{"compound": "hydroxylated m-ZrO2(-111) with 2.3 terminal OH, 2.3 bridging OH and 2.3 H2O per nm²", "system": "surface O atom (bonded to 3 Zr; 2.3 Å below the surface's top heavy atom; one of 6 alike)", "method": "r2SCAN+rVV10", "distance from O to its nearest bonded Zr neighbour [Å]": 2.06, "largest bonded O–Zr distance [Å]": 2.16}